Simulation summary

## tetragonal Ru$_2$Cu$_3$ [I4/mmm, no. 139], same cell size and shape as Ru$_2$Al$_3$
DFT-PBE results
ρ$_0$ × λ (∥ c): 14.22 10⁻¹⁶ Ω m²

## rhombohedral thallium bismuth sulfide (TlBiS$_2$) [R$\bar{3}$m, no. 166], under an applied pressure of 2 GPa
BLYP results
computed band gap: 0.5 eV
experiment: TlBiS2 (R-3m) at ambient pressure: band gap 0.4 eV

## tetragonal Zr$_5$CN$_4$ [I4/m, no. 87]
PET-OMat-S (machine-learned potential) results
single-crystal elastic constant C44: 120.2 GPa
isotropic Poisson ratio (VRH): 0.248
longitudinal wave speed c$_L$ in a polycrystal: 7.734 km s⁻¹
polycrystalline transverse sound velocity: 4.478 km s⁻¹
Debye temperature derived from elastic moduli: 640.6 K

## bixbyite Al2O3 [Ia-3]
mBJ results
electron effective mass m*: 0.42 m0

## tetragonal Hf$_2$Zr$_3$O$_{10}$ [I4/mmm, no. 139], +3% (001) biaxial strain, out-of-plane dimension fixed
DFT-PBE results
computed minimum direct energy gap: 2.998 eV

## hexagonal manganese sulfide (MnS) [P6$_3$/mmc, no. 194], uniaxial [0001] strain of -1.2%
DFT-PBE results
computed band gap: 0.0 eV

## Mg4Ta2S9 [P-3c1]
DFT-PBEsol results
remark: doubtful
⟨ε$_∞$⟩: 9.209
n$_{avg}$ (long-wavelength limit, mean over directions): 3.035

## orthorhombic BaPbZr$_2$O$_6$ [Pmm2, no. 25]
HSE06@PBE results
computed minimum direct energy gap: 4.870 eV

## hexagonal WMo$_3$Te$_8$ [P$\bar{6}$m2, no. 187], uniaxial [0001] strain of +1%
HSE06@PBE results
computed band gap: 1.1 eV

## Ag2InSn [P4/mmm]
DFT-PBEsol results
DOS near E$_F$ (about ±0.2 eV): 0.327 states/eV per atom
Fermi-surface average of v$_F$: 11.57 10⁵ m/s

## Zn2SeTe [P-4m2]
MACE-MPA-0 (machine-learned potential) results
formation enthalpy: -0.6 eV/atom

## orthorhombic NbMoV$_2$S$_8$ [Pmmm, no. 47]
WC results
remark: doubtful
net magnetic moment μ: 0.0 Bohr magnetons per atom